According to DFT-r2SCAN, YMg₁₄Sb [#38] has an Y 4d partial density of states at the Fermi level per eV per Y atom of 1.20, a Sb 5s partial density of states at the Fermi level per eV per Sb atom of 0.016 and a Sb 5p partial density of states at the Fermi level per eV per Sb atom of 0.20.

According to DFT-r2SCAN, Mo₃Cr [#225] has a Mo 4d partial density of states at the Fermi level per eV per Mo atom of 0.42 and a Cr 3d partial density of states at the Fermi level per eV per Cr atom of 0.41.

According to DFT-r2SCAN, CaMgAu [#129] has a Ca 3d partial density of states at the Fermi level per eV per Ca atom of 0.59 and an Au 5d partial density of states at the Fermi level per eV per Au atom of 0.041.

At the DFT-r2SCAN level, UIrGa₅ [#123] shows a U 6d partial density of states at the Fermi level per eV per U atom of 0.11, a U 5f partial density of states at the Fermi level per eV per U atom of 0.68, an Ir 5d partial density of states at the Fermi level per eV per Ir atom of 0.099, a Ga 4s partial density of states at the Fermi level per eV per Ga atom of 0.009 and a Ga 4p partial density of states at the Fermi level per eV per Ga atom of 0.063.

According to DFT-r2SCAN, Mg₄In₂Ga₃ [#12] has an In 5s partial density of states at the Fermi level per eV per In atom of 0.12, an In 5p partial density of states at the Fermi level per eV per In atom of 0.38, a Ga 4s partial density of states at the Fermi level per eV per Ga atom of 0.12 and a Ga 4p partial density of states at the Fermi level per eV per Ga atom of 0.42.

At the DFT-r2SCAN level, CrRh₈Pt₂ [#12] shows a Cr 3d partial density of states at the Fermi level per eV per Cr atom of 0.81, a Rh 4d partial density of states at the Fermi level per eV per Rh atom of 1.11 and a Pt 5d partial density of states at the Fermi level per eV per Pt atom of 0.79.

According to DFT-r2SCAN, Y₃NS₂ [#164] has an Y 4d partial density of states at the Fermi level per eV per Y atom of 0.54, a N 2p partial density of states at the Fermi level per eV per N atom of 0.097 and a S 3p partial density of states at the Fermi level per eV per S atom of 0.073.

According to DFT-r2SCAN, Pd₃Pt [#65] has a Pd 4d partial density of states at the Fermi level per eV per Pd atom of 1.39 and a Pt 5d partial density of states at the Fermi level per eV per Pt atom of 1.37.

At the DFT-r2SCAN level, Hf₂GaN [#166] shows a Hf 5d partial density of states at the Fermi level per eV per Hf atom of 0.49, a Ga 4s partial density of states at the Fermi level per eV per Ga atom of 0.021, a Ga 4p partial density of states at the Fermi level per eV per Ga atom of 0.17 and a N 2p partial density of states at the Fermi level per eV per N atom of 0.067.

At the DFT-r2SCAN level, Pd₅GaSi [#123] shows a Pd 4d partial density of states at the Fermi level per eV per Pd atom of 0.18, a Ga 4s partial density of states at the Fermi level per eV per Ga atom of 0.14, a Ga 4p partial density of states at the Fermi level per eV per Ga atom of 0.20 and a Si 3p partial density of states at the Fermi level per eV per Si atom of 0.40.

At the DFT-r2SCAN level, Ca3La2Au4 [P21/c] shows a Ca 3d partial density of states at the Fermi level per eV per Ca atom of 0.42, a La 5d partial density of states at the Fermi level per eV per La atom of 1.42, a La 4f partial density of states at the Fermi level per eV per La atom of 0.13 and an Au 5d partial density of states at the Fermi level per eV per Au atom of 0.050.

According to r2SCAN+rVV10, K2TlSeS [P21/m] has a Tl 6s partial density of states at the Fermi level per eV per Tl atom of 0.13, a Tl 6p partial density of states at the Fermi level per eV per Tl atom of 0.052, a Se 4p partial density of states at the Fermi level per eV per Se atom of 0.20 and a S 3p partial density of states at the Fermi level per eV per S atom of 0.076.

At the DFT-r2SCAN level, PtAuGa₄ [#123] shows a Pt 5d partial density of states at the Fermi level per eV per Pt atom of 0.21, an Au 5d partial density of states at the Fermi level per eV per Au atom of 0.093, a Ga 4s partial density of states at the Fermi level per eV per Ga atom of 0.11 and a Ga 4p partial density of states at the Fermi level per eV per Ga atom of 0.31.

According to r2SCAN+rVV10, Y3Te2S [I4/mmm] has an Y 4d partial density of states at the Fermi level per eV per Y atom of 0.64, a Te 5s partial density of states at the Fermi level per eV per Te atom of 0.006, a Te 5p partial density of states at the Fermi level per eV per Te atom of 0.076 and a S 3p partial density of states at the Fermi level per eV per S atom of 0.044.

At the DFT-r2SCAN level, Cu₂AlSeS₂ [#9] shows a Cu 3d partial density of states at the Fermi level per eV per Cu atom of 0.73, an Al 3p partial density of states at the Fermi level per eV per Al atom of 0.046, a Se 4p partial density of states at the Fermi level per eV per Se atom of 0.35 and a S 3p partial density of states at the Fermi level per eV per S atom of 0.65.

According to DFT-r2SCAN, TiNbSnN [P-6m2] has a Ti 3d partial density of states at the Fermi level per eV per Ti atom of 0.67, a Nb 4d partial density of states at the Fermi level per eV per Nb atom of 0.68, a Sn 5s partial density of states at the Fermi level per eV per Sn atom of 0.027, a Sn 5p partial density of states at the Fermi level per eV per Sn atom of 0.19 and a N 2p partial density of states at the Fermi level per eV per N atom of 0.082.